Simulation summary

Compound	Space group	System	Method	Density of electronic states g(E) within roughly 0.4 eV on either side of the Fermi level [states/eV per atom]
trigonal Mo2W2NbC5	#156	neutral C-site vacancy (V_C) (next to 6 Mo), 40-atom cell	r²SCAN	0.310